Calculated properties

Calculations on the Hf_Rh^{0} defect (site 2 of 3) in Rh4HfLa2Ge3 [P-4m2] (30-atom host supercell) with optB88-vdW yield a density of states N(E) averaged over approximately EF ± 0.4 eV of 0.644 states/eV per atom.